Simulation summary

Na2Sn in Cmcm, No. 63; Eliashberg theory (on r2SCAN's linear response, with PBEsol's spin-orbit correction); λ × mean-squared phonon energy 52.2 meV²; ω_log (r2SCAN, with any SOC correction) 8.6 meV
Sr2CaRh in Cmcm, No. 63; r2SCAN meta-GGA; λ × mean-squared phonon energy 20.9 meV²; ω_log (r2SCAN, with any SOC correction) 8.2 meV